Computed values

## fcc Cu Σ3(111)[1-10] symmetrical tilt grain boundary with Ru solute, substituting for Cu 2.1 Å from the boundary plane, one solute atom per 0.66 nm²
r2SCAN results
remark: this method missed its lab check
segregation energy from a substitutional site in bulk Cu (negative if bound): 0.05 eV